When a neutral oxygen monovacancy (V_O) in cubic O3SrTi in Pm-3m, no. 221 (40-atom supercell, elemental reference states) is calculated with MACE-MPA-0+D3(BJ) (machine-learned potential), the defect formation enthalpy ΔH_f is 5.13 eV. When the neutral gallium self-interstitial (Ga_i) in rhombohedral ordered Ga0.5Al0.5As in R3m, no. 160 (32-atom supercell, elemental reference states) is calculated with PET-OMat-S (machine-learned potential), the defect formation enthalpy ΔH_f is 2.69 eV.